compound  symmetry  system  theory  remark  IP [eV]
cesium vanadium fluoride (Cs$_{2}$VF$_{4}$)  I4/mmm, tetragonal  (100)-oriented surface, 8.5 Å thin film  HSE  not the ground state  2.60